Simulation summary

At the r2SCAN level, CuScNF in P3m1, #156 shows a conduction-band effective mass of 0.57 m_e.